We ran r²SCAN shifted to the HSE06 gap on Tl2ThU3O12 in R-3m and found that its optical absorption edge at 1 μm⁻¹ (direct transitions only) is 4.10 eV, its calculated excess of the optical onset over the energy gap is 0.36 eV, its optical absorption edge at 10 μm⁻¹ (direct transitions only) is 4.42 eV, its α<sub>direct</sub> at λ = 589 nm is 0.00 per μm and its ideal PCE at 0.5 μm absorber thickness (direct transitions only) is 0.0 %.
We ran r2SCAN meta-GGA on tetragonal MgTi<sub>2</sub>Ir<sub>2</sub> in P4/mbm, #127 and found that its E<sub>f</sub> is -0.74 eV/atom.